Calculated properties

Crystal  Symmetry  Functional  Mean on-site interatomic force constant (IFC) for La [N/m]  Mean on-site interatomic force constant (IFC) for Al [N/m]  Mean on-site interatomic force constant (IFC) for O [N/m]
La3AlO6  Cmc21  r2SCAN meta-GGA  203  418  162